Calculated properties

Q: What does r2SCAN+rVV10 shifted to the HSE06 gap give for C₁₀H₂₀O₇ (P1̄)?
A: The energy at which direct absorption first reaches 1 per micrometre is 7.20 eV, the computed absorption onset energy minus bandgap is 0.37 eV, the energy at which direct absorption first reaches 10 per micrometre is 8.23 eV, the coefficient of direct absorption for 589 nm light is 0.00 per μm and the ideal solar cell efficiency η (thickness L = 0.5 μm, direct absorption) is 0.0 %.

Q: What does r2SCAN shifted to the HSE06 gap give for Na₂Ba₄Mo₂O₁₁ (Amm2)?
A: The energy at which direct absorption first reaches 1 per micrometre is 4.17 eV, the computed absorption onset energy minus bandgap is 0.15 eV, the energy at which direct absorption first reaches 10 per micrometre is 4.41 eV, the coefficient of direct absorption for 589 nm light is 0.00 per μm and the ideal solar cell efficiency η (thickness L = 0.5 μm, direct absorption) is 0.0 %.

Task: estimate the r2SCAN shifted to the HSE06 gap result for BaZnB₂O₅ (C2).
Answer: energy at which direct absorption first reaches 1 per micrometre 5.98 eV, computed absorption onset energy minus bandgap 0.52 eV, energy at which direct absorption first reaches 10 per micrometre 7.38 eV, coefficient of direct absorption for 589 nm light 0.00 per μm and ideal solar cell efficiency η (thickness L = 0.5 μm, direct absorption) 0.0 %

Task: estimate the r2SCAN+U+rVV10 shifted to the HSE06 gap result for C2H14CuF8N2O4V2 (P-1).
Answer: energy at which direct absorption first reaches 1 per micrometre 3.45 eV, computed absorption onset energy minus bandgap 0.00 eV, energy at which direct absorption first reaches 10 per micrometre 3.53 eV, coefficient of direct absorption for 589 nm light 0.00 per μm and ideal solar cell efficiency η (thickness L = 0.5 μm, direct absorption) 1.1 %

Q: What does r2SCAN shifted to the HSE06 gap give for Rb2GeCl2F4 (C2/m)?
A: The energy at which direct absorption first reaches 1 per micrometre is 6.42 eV, the computed absorption onset energy minus bandgap is 0.23 eV, the energy at which direct absorption first reaches 10 per micrometre is 7.32 eV, the coefficient of direct absorption for 589 nm light is 0.00 per μm and the ideal solar cell efficiency η (thickness L = 0.5 μm, direct absorption) is 0.0 %.

Task: estimate the r2SCAN shifted to the HSE06 gap + spin-orbit coupling result for LiPbF₃ (R3c).
Answer: energy at which direct absorption first reaches 1 per micrometre 5.29 eV, computed absorption onset energy minus bandgap 0.00 eV, energy at which direct absorption first reaches 10 per micrometre 5.41 eV, coefficient of direct absorption for 589 nm light 0.00 per μm and ideal solar cell efficiency η (thickness L = 0.5 μm, direct absorption) 0.0 %

Task: estimate the r2SCAN shifted to the HSE06 gap result for Rb₂Zn(CO₃)₂ (C2/m).
Answer: energy at which direct absorption first reaches 1 per micrometre 5.49 eV, computed absorption onset energy minus bandgap 0.66 eV, energy at which direct absorption first reaches 10 per micrometre 6.97 eV, coefficient of direct absorption for 589 nm light 0.00 per μm and ideal solar cell efficiency η (thickness L = 0.5 μm, direct absorption) 0.0 %

Q: What does r2SCAN+rVV10 shifted to the HSE06 gap give for Nd₂(XeF₂)₅(AsF₆)₆ (C2/m) (remark: 4f levels left out)?
A: The energy at which direct absorption first reaches 1 per micrometre is 5.42 eV, the computed absorption onset energy minus bandgap is 0.59 eV, the energy at which direct absorption first reaches 10 per micrometre is 7.01 eV, the coefficient of direct absorption for 589 nm light is 0.00 per μm and the ideal solar cell efficiency η (thickness L = 0.5 μm, direct absorption) is 0.0 %.